First-principles data

At the ωB97M-V/SMD//B3LYP-D4 level, aqueous-phase scission of the aluminum–oxygen bond in AlF2(H2O)-OAl(OH)2(H2O) (a molecular model for Al2O3) by H2O2 (whose oxygen–oxygen bond stays intact) (3 additional explicit H₂O, etchant at 1 mol L⁻¹, path starting with binding of the new group at the metal center) (remark: this method missed its lab check; the metal has fewer neighbors than in many solids, so may react far more easily than its film; the metal may hold too few waters; ωB97M-V's barriers on metals are below measured ones; forms with a further bridge, which can be much lower, were left out) shows a gas-phase electronic part of the Gibbs energy barrier at 25 °C of 68.4 kJ/mol, a continuum solvation part of the Gibbs energy barrier at 25 °C of -10.3 kJ/mol, a zero-point part of the Gibbs energy barrier at 25 °C of -5.6 kJ/mol, a thermal enthalpy part of the Gibbs energy barrier at 25 °C of -0.8 kJ/mol and an entropic (-TΔS) part of the Gibbs energy barrier at 25 °C of 1.6 kJ/mol.

According to ωB97M-V/SMD//B3LYP-D4, the In–P oxidation reaction between HO2⁻ and the In(OH)2(H2O)–PH2 molecular cluster model of InP in aqueous solution (3 additional explicit water molecules, 1 M etchant, stepwise oxidation) (remark: this method missed its lab check; B3LYP-D4 and ωB97M-V disagree, so the saddle may be misplaced; probably too high, as this functional overestimates saddles with a long O-O bond; the metal has fewer neighbors than in many solids, so may react far more easily than its film; the metal may hold too few waters; ωB97M-V's barriers on metals are below measured ones) has a gas-phase electronic part of the Gibbs energy barrier at 25 °C of 145.6 kJ/mol, a continuum solvation part of the Gibbs energy barrier at 25 °C of -7.8 kJ/mol, a zero-point part of the Gibbs energy barrier at 25 °C of -14.1 kJ/mol, a thermal enthalpy part of the Gibbs energy barrier at 25 °C of 4.9 kJ/mol and an entropic (-TΔS) part of the Gibbs energy barrier at 25 °C of -13.2 kJ/mol.

According to ωB97M-V/SMD//B3LYP-D4, the aqueous reaction of NH3 with SiF3–NHSiH3 (a molecular model of silicon nitride) to cleave the Si–N linkage (3 extra explicit H2O, [etchant] = 1 M, associative pathway) (remark: this method missed its lab check; ωB97M-V's Si-N barriers are far below those from measured etch rates) has a gas-phase electronic part of the Gibbs energy barrier at 25 °C of 4.5 kJ/mol, a continuum solvation part of the Gibbs energy barrier at 25 °C of 51.3 kJ/mol, a zero-point part of the Gibbs energy barrier at 25 °C of -5.9 kJ/mol, a thermal enthalpy part of the Gibbs energy barrier at 25 °C of 0.3 kJ/mol and an entropic (-TΔS) part of the Gibbs energy barrier at 25 °C of -1.5 kJ/mol.

According to ωB97M-V/SMD//B3LYP-D4, H3PO4 attack on a Si(OH)3-OSiF3 cluster representing SiO2 with Si–O bond rupture in aqueous medium (3 extra explicit H2O, [etchant] = 1 M, associative pathway) (remark: this method missed its lab check) has a gas-phase electronic part of the Gibbs energy barrier at 25 °C of -98.1 kJ/mol, a continuum solvation part of the Gibbs energy barrier at 25 °C of 95.8 kJ/mol, a zero-point part of the Gibbs energy barrier at 25 °C of 10.5 kJ/mol, a thermal enthalpy part of the Gibbs energy barrier at 25 °C of -6.1 kJ/mol and an entropic (-TΔS) part of the Gibbs energy barrier at 25 °C of 69.1 kJ/mol.

According to ωB97M-V/SMD//B3LYP-D4, the aqueous oxidation of the Si-Si bond of SiH(SiH3)2-SiH3 (a cluster model of silicon) by H2O2 with F⁻ (3 extra explicit H2O, preassociated etchant at 1 mol/L, multistep oxidation) (remark: this method missed its lab check) has a gas-phase electronic part of the Gibbs energy barrier at 25 °C of -15.4 kJ/mol, a continuum solvation part of the Gibbs energy barrier at 25 °C of 73.1 kJ/mol, a zero-point part of the Gibbs energy barrier at 25 °C of -2.2 kJ/mol, a thermal enthalpy part of the Gibbs energy barrier at 25 °C of 0.9 kJ/mol and an entropic (-TΔS) part of the Gibbs energy barrier at 25 °C of 50.9 kJ/mol.

At the ωB97M-V/SMD//B3LYP-D4 level, the aqueous oxidation of the Si-Si bond of Si(OH)3-SiH3 (a cluster model of silicon) by H2O2 with F⁻ (3 further explicit waters, etchant at 1 mol/L, its parts already together, multistep oxidation) (remark: this method missed its lab check) shows a gas-phase electronic part of the Gibbs energy barrier at 25 °C of -28.2 kJ/mol, a continuum solvation part of the Gibbs energy barrier at 25 °C of 53.9 kJ/mol, a zero-point part of the Gibbs energy barrier at 25 °C of 0.6 kJ/mol, a thermal enthalpy part of the Gibbs energy barrier at 25 °C of -0.3 kJ/mol and an entropic (-TΔS) part of the Gibbs energy barrier at 25 °C of 52.2 kJ/mol.